We ran ωB97X-D3(BJ) on an intermediate in the gas-phase ligand metathesis CrO2Cl2 + AlH(CH3)2 → CrH(O)2Cl + Al(CH3)2Cl (singlet, with both the old and the new bonds) and found that its Cr-Cl bond length (bond that breaks during the reaction) is 2.41 Å, its Mayer bond order of the reaction's scissile Cr–Cl bond is 0.61, its Al-H bond length (bond that breaks during the reaction) is 1.79 Å, its Mayer bond order of the reaction's scissile Al–H bond is 0.26, its r(Cr–H) for the bond made in the reaction is 1.62 Å and its Cr-H Mayer bond order (bond formed by the reaction) is 0.61.

We ran ωB97X-D3(BJ) on the gas-phase reaction CrO2Cl2 + HN(CH3)2 → CrO2(N(CH3)2)Cl + HCl and found that its length of the reacting Cr–Cl bond in the first reactant is 2.11 Å, its BO_Mayer(Cr–Cl) of the reacting bond in reactant 1 is 1.05, its Hirshfeld stockholder charge of the first reactant's chromium atom is 0.70 e, its length of the reacting H–N bond in the second reactant is 1.01 Å and its second-reactant Mayer bond order for the H–N bond that undergoes reaction is 0.98.

We ran ωB97X-D3(BJ) on the insertion CrO2Cl2(g) + SiCl2(g) → CrO2(SiCl3)Cl(g) (remark: a species has a lower, rearranged form) and found that its distance in the product between the formerly bonded Cr and Cl atoms is 3.54 Å, its product Mayer bond order for the broken chromium–chlorine bond is 0.04, its newly formed Cr–Si bond distance in the product is 2.37 Å, its Mayer bond index for the Cr-Si bond formed in the product is 0.80, its newly formed Si–Cl bond distance in the product is 2.02 Å and its Mayer bond index for the Si-Cl bond formed in the product is 1.25.